Calculated properties

InGa4P5 in R3m, (11-20) surface, 7.8 Å film by DFT (LDA) → electron affinity 4.28 eV
HgSe in Pmn2₁, orthorhombic, (100) surface, 9.8 Å thick layer by DFT-PBEsol → electron affinity 4.97 eV